Simulation summary

compound & system & functional & remark & result \\
\hline
freestanding HfO2 membrane with (100) faces and 6 cation layers, derived from the antipolar orthorhombic Pbca polymorph & indexed on a 10.0 × 5.2 × 5.0 Å cell, with 1 × (O replaced by 2 F) on each face per 26 Å² cell & r2SCAN+rVV10 & not checked against measurements & spacing between cation layers 1 and 2 (counted from the surface, mean of both faces) 2.314 Å; spacing between cation layers 2 and 3 (counted from the surface, mean of both faces) 2.691 Å; spacing between cation layers 3 and 4 (counted from the surface, mean of both faces) 2.300 Å \\
slab model of the monoclinic ZrO2 (100) surface (P21/c, free-standing, 6 cation layers) & at +3% biaxial strain, bare & r2SCAN+rVV10 & not checked against measurements & spacing between cation layers 1 and 2 (counted from the surface, mean of both faces) 2.149 Å; spacing between cation layers 2 and 3 (counted from the surface, mean of both faces) 2.756 Å; spacing between cation layers 3 and 4 (counted from the surface, mean of both faces) 2.195 Å \\
freestanding (101)-oriented Hf0.5Zr0.5O2 thin film 8 cation layers thick, cut from the ferroelectric orthorhombic Pca2_1 phase & polar axis c, Hf and Zr in alternate planes, with 1 × (O replaced by 2 F) on each face per 37 Å² cell & r2SCAN+rVV10 & not checked against measurements; it may have no barrier to the lower form; only metastable & spacing between cation layers 1 and 2 (counted from the polarization's positive face) 1.531 Å; spacing between cation layers 2 and 3 (counted from the polarization's positive face) 1.929 Å; spacing between cation layers 3 and 4 (counted from the polarization's positive face) 1.794 Å; spacing between cation layers 4 and 5 (counted from the polarization's positive face) 1.860 Å; spacing between cation layers 5 and 6 (counted from the polarization's positive face) 1.818 Å; spacing between cation layers 6 and 7 (counted from the polarization's positive face) 1.923 Å \\